When the CrB2–AlN(10-10) interface is calculated with r2SCAN with HSE06 band edges (remark: this method failed its lab check), the barrier height ΦBn is 2.35 eV and the barrier height ΦBp is 3.25 eV.
We ran r2SCAN on Zn_Ga substitutional defect at the interface between Au(001) and GaAs(001) (areal density 1.56 × 10¹⁴ cm⁻²) (remark: an idealized interface; this method failed its lab check on Si and Ge) and found that its E_seg (relative to bulk GaAs) is -0.68 eV and its change in n-type Schottky barrier height (doped − undoped) is 0.05 eV.
We ran r2SCAN+rVV10 on a P4/nmm LaOCl(001)/Fm-3m VN(100) stack (remark: an idealized interface; this method failed its lab check) and found that its inverse interface capacitance (electronic response only) is 2.0 m²/F and its added EOT (electronic response only) is 0.7 angstrom.
When Li(110)/Hf-terminated aluminium diboride-structured HfB2(0001) is calculated with r2SCAN+rVV10, the ideal work of separation is 2.18 J/m², the work of adhesion (capped at twice the metal surface energy) is 1.10 J/m², the equilibrium wetting angle θeq is 0 deg and the vertical distance across the interface is 2.61 angstrom.
We ran r2SCAN with HSE06 band edges on the Ti2Ga–BeTe(001) interface (remark: this method failed its lab check) and found that its barrier height ΦBn is 1.91 eV and its barrier height ΦBp is 0.50 eV.
When F-43m CdS(110) on F-43m BeTe(110) is calculated with r2SCAN+rVV10 with HSE06 band edges (remark: this method missed its lab check), the band offset CBM(CdS) − CBM(BeTe) is -1.64 eV.
When Ta3Sr on a-ZrO2 is calculated with r2SCAN with HSE06 band edges (remark: a learned potential made the glass; doubtful), the barrier height ΦBp is 4.342 eV.
We ran r2SCAN+rVV10 on double-layer TiNBr (remark: this method failed a lab check: normal stiffness) and found that its normal interface stiffness (Knn) is 43.1 GPa/nm.